| Crystal | Space group | Functional | Result |
|---|---|---|---|
| Ta$_{3}$V$_{5}$Mo$_{4}$Os$_{4}$ | P$\bar{4}$3m | SevenNet-l3i5 (machine-learned potential) | average volume per atom 15.0 Å^3/atom |
| LaRuFeSi$_{2}$ | I$\bar{4}$m2 | DFT (PBEsol) | average DOS within approximately ±0.4 eV of the Fermi level 0.706 states/eV per atom |